DFT results

HSE12s run on Ag2Zn [I4/mmm], +1.2% biaxial strain in the (100) plane finished: computed electronic band gap = 0.0 eV
r²SCAN run on Au2MgCaSi [I-4m2] finished: basal-plane ρe-ph at 300 K = 28.52 micro-ohm cm, c-axis electron-phonon resistivity at 300 K = 31.72 micro-ohm cm, total EPC strength λ = 0.698, mean free path of electrons at 300 K = 4.478 nm
PBEsol run on Al3PdSr2 [P-6m2] finished: bulk modulus K = 46 GPa
LDA run on ordered In0.6Ga0.4P0.4As0.6 [C2] (remark: doubtful: it includes the strain energy of another functional's geometry) finished: formation energy = -0.3 eV per atom
Stillinger-Weber (force field) run on ordered Hg0.8Zn0.2S [I-4m2], uniaxially strained by +1% along [100], zero transverse strain (remark: without LO-TO splitting) finished: highest optical phonon frequency at Γ = 424 1/cm
HSE06 run on Pd2P4SO11 [P2] finished: formation energy = -1.7 eV per atom
r2SCAN+rVV10 run on SrPdAlSi2 [I-4m2] finished: formation energy = -0.6 eV per atom
PBEsol run on MgCd2Se2Te [Imm2] (remark: without LO-TO splitting) finished: highest optical phonon frequency at Γ = 276 1/cm
LDA run on Ag2ZnSnS4 [I-42m] finished: V/N = 21 Å³/atom
r²SCAN run on Ru3CoY2P4 [C222] finished: density = 7.319 g/cm^3, mean nearest-neighbour (NN) spacing = 2.448 Å, unit cell dimension a = 5.600 Å, cell parameter along the b axis = 9.609 Å, c = 5.598 Å, average distance from Co to its 4 nearest neighbors = 2.291 Å
HSE06 run on Pb4SbBiO [I4mm] finished: lowest Γ-point phonon frequency excluding acoustic modes (imaginary reported as negative) = -27.93 1/cm
PBEsol run on Ga2AgCuBr8 [C2], under an applied pressure of 6 GPa finished: ε(0) = 6
r²SCAN run on GaIn2Zr [I4/mmm], under an applied pressure of 0.5 GPa finished: V/N = 21 Å³/atom
PBEsol run on V2Zr2CN3 [Pm] finished: formation energy = -1.3 eV per atom
HSE06 run on BaPdO3 [P63mc], +2.4% uniaxial strain along [11-20] finished: computed direct gap Eg,dir = 3.536 eV
PBEsol run on cristobalite-type AlPO4 [I-4] (remark: without LO-TO splitting) finished: highest optical phonon frequency at Γ = 1093 1/cm
HSE06 run on LaNa2Ba [P4/mmm] finished: density of states within about 0.2 eV of the Fermi energy = 0.929 states/eV per atom
PET-OMat-S (machine-learned potential) run on PdHf [P4/nmm] finished: lowest Γ-point phonon frequency excluding acoustic modes (imaginary reported as negative) = 98.40 1/cm
PBEsol run on GaLaSe2 [P2_1], under biaxial strain of +2% in the (001) plane finished: energy relative to the unstrained structure = 7.146 meV per atom, mean in-plane normal stress in the tension-positive convention = 2.324 GPa
HSE12s run on Co2CaO6 [P-31m], +1.5% [11-20] uniaxial strain finished: maximum site-projected spin moment = 1.055 Bohr magnetons, σ (uniaxial, tension positive) = 2.348 GPa
r²SCAN run on HfZrZnIn [I4/mmm] finished: density = 9.428 g/cm^3, mean nearest-neighbour (NN) spacing = 2.927 Å, unit cell dimension a = 4.331 Å, c = 16.90 Å, average distance from Zr to its 12 nearest neighbors = 3.039 Å, average distance from Hf to its 12 nearest neighbors = 3.041 Å
r²SCAN run on Co6TiZr2Sc3 [Cmmm] (remark: doubtful) finished: density = 6.401 g/cm^3, mean nearest-neighbour (NN) spacing = 2.670 Å, unit cell dimension a = 4.435 Å, cell parameter along the b axis = 13.31 Å, c = 6.320 Å, average distance from Ti to its 8 nearest neighbors = 2.657 Å
r²SCAN run on BaSiF6 [Fm-3m], under biaxial strain of +1.5% in the (001) plane (remark: without LO-TO splitting) finished: highest optical phonon frequency at Γ = 708 1/cm
LDA run on K2AgIrCl6 [P-3m1] finished: hole effective mass mh* harmonically averaged over directions = 1.914 m₀
r²SCAN run on Mg2PSb3 [Cmc21] finished: lowest Γ-point phonon frequency excluding acoustic modes (imaginary reported as negative) = 25.20 1/cm
SevenNet-0 (machine-learned potential) run on CuBiTe [Pmn21] (remark: doubtful: it relaxed to a cell whose proportions differ from the given one's by over 8%) finished: formation energy = 0.0 eV per atom
PBEsol run on SnCu2Ag2 [I4mm] (remark: doubtful: it relaxed to a cell whose proportions differ from the given one's by over 8%) finished: density of states within about 0.2 eV of the Fermi energy = 0.297 states/eV per atom, C11 = 96.70 GPa, C12 = 129.4 GPa, C13 = 101.4 GPa, C33 = 106.5 GPa, C44 = 37.94 GPa
WC run on ZnHg2PbTe4 [R3m] finished: formation energy = -0.1 eV per atom
HSE06 run on Mn4Fe2GeSi [P-4m2], at 4 GPa (remark: doubtful: it relaxed to a cell whose proportions differ from the given one's by over 8%) finished: density of states within about 0.2 eV of the Fermi energy = 0.369 states/eV per atom, spin polarization near the Fermi level = -42.38 %, maximum site-projected spin moment = 4.093 Bohr magnetons
GW (G0W0 from r2SCAN) run on ZnSiO3 [Amm2] finished: computed electronic band gap = 5.8 eV
PET-OMat-S (machine-learned potential) run on Ir2YB2C [I4/mmm] finished: bulk modulus K = 224 GPa
HSE06 run on Ga2Mo5Hf [P-4m2] finished: C33 = 395.6 GPa, C44 = 64.62 GPa, ν (Hill average) = 0.310, longitudinal wave speed cL in a polycrystal = 5.738 km/s, polycrystalline transverse sound velocity = 3.012 km/s, Debye temperature ΘD from the average sound velocity = 401.2 K